Computed values

formula  symmetry  system  functional  remark  result
TeTi5  Cmmm  at 8 GPa  MACE-MPA-0 (machine-learned potential)  -  cell volume per atom 16 A^3/atom
Cu5Pd3  Cmmm  +1.6% uniaxial strain along [001]  PBEsol  -  wavenumber of the lowest-lying optical phonon at the Brillouin zone centre (negative if imaginary) 69.51 1/cm
AsCuS2Sc2  I-4m2  -  LDA  -  wavenumber of the lowest-lying optical phonon at the Brillouin zone centre (negative if imaginary) 16.20 1/cm
VS2  R-3m  on the lattice of NbS2  r²SCAN+rVV10  -  wavenumber of the lowest-lying optical phonon at the Brillouin zone centre (negative if imaginary) -59.76 1/cm
AlBa2NbO6  Fm-3m  +3% uniaxial strain along [111]  MACE-MPA-0 (machine-learned potential)  -  cell volume per atom 13 A^3/atom
chalcopyrite N2SnZn  I-42d  +0.5% biaxial strain in the (001) plane  r²SCAN  -  cell volume per atom 14 A^3/atom
AuCuPd2V6  Amm2  -3% uniaxial strain along [001]  r²SCAN  -  density of states N(E) averaged over approximately EF ± 0.2 eV 0.803 states/eV per atom; E_strain 3.321 meV per atom; σ (uniaxial, tension positive) -2.890 GPa
Al4BrClI2Se4  P1  -  r²SCAN+D3(BJ)-ATM  doubtful  hole conductivity effective mass (directional harmonic mean) 0.731 m₀